DFT results

BiSbSe3, sheet / WC / IP: 5.7 eV
InGaAlAs3 in P3m1, No. 156, (11-20)-oriented surface, 4.1 Å thick film / HSE06@PBE / IP: 5.7 eV